PBEsol ΔSCF on r²SCAN+rVV10 geometries run on pristine W(110), surface W atom (bonded to 10 W, and to Al of the adsorbate; level with the adsorbate-free surface's top heavy atom) beside intact adsorbed AlMe2(OiPr), coverage 0.88 per nm² (remark: its lab check passed, but had no case like this; at best metastable, as a reacted form is lower) finished: BE(W 4f7/2) relative to the Fermi edge with single-line experimental calibration = 31.06 eV, W 4f7/2 binding energy shift relative to the substrate peak = -0.33 eV